one-shot HSE06 on r²SCAN+rVV10 orbitals and geometries gives a free-standing Hf0.5Zr0.5O2 slab (parent phase: non-polar orthorhombic Pbcn, orientation: (101), cation layers: 12) (indexed on a 4.9 × 5.7 × 5.2 Å cell, Hf and Zr in alternate planes, bare) (remark: not checked against measurements; it may have no barrier to the lower form; only metastable) a γ_surf (mean of both faces) of 1.53 J m-2 and a relative energy with the bulk monoclinic (P21/c) phase set to zero of 408.1 meV per cation. one-shot HSE06 on r²SCAN+rVV10 orbitals and geometries predicts that a free-standing (001) film of 4 cation layers cut from polar orthorhombic (Pca21) HfO2 (polar axis c, 1×2 cell, with 1 × (O²⁻ added on the positive face and O²⁻ taken off on the negative face) per 52 Å² cell) (remark: not checked against measurements; it may have no barrier to the lower form; only metastable) has a γ_surf (mean of both faces) of 1.94 J m-2 and a relative energy with the bulk monoclinic (P21/c) phase set to zero of 866.0 meV per cation.